CsCuHfTe3 (cesium copper hafnium telluride) (P2_1/m) by HSE06 hybrid DFT -> lattice thermal conductivity along the most conductive direction at 300 K from the Boltzmann transport equation with HSE06 1.16 W m-1 K-1
K5AuP2 (P63/mmc) by r2SCAN meta-GGA -> formation energy from the elements -0.5 eV/atom